Calculated properties

SrNi4O8 (space group R-3m) by r2SCAN+U → energy gain ΔE of the spin-spiral (SS) state vs. the lowest collinear state 0.0 meV per magnetic atom, spin rotation per unit length along the spiral propagation direction 0 ° per nm, spin-spiral turn angle between the closest neighbors that turn, measured from collinear alignment 0.00 degrees, fraction of the spin-twist energy cost canceled by competing exchange interactions 0.00 %
β-CrPO4 (space group Cmcm) by r2SCAN+U+rVV10 → energy gain ΔE of the spin-spiral (SS) state vs. the lowest collinear state 0.3 meV per magnetic atom